When an unsupported 6-cation-layer ZrO2 (101) slab cleaved from the tetragonal P42/nmc phase (indexed on a 3.6 × 3.6 × 5.2 Å cell, bare, doped with 2 Nd for Zr and 1 O vacancy per 45 Å² cell, dopants in the second cation layer) is calculated with PBEsol on r2SCAN+rVV10 geometries (remark: the same calculation in r2SCAN+rVV10 missed its lab check; the doped film is only metastable with the dopants in the middle; includes a rearrangement of a face with the dopants in the middle), the segregation energy from the film's middle (negative if favorable) is -0.421 eV per Nd.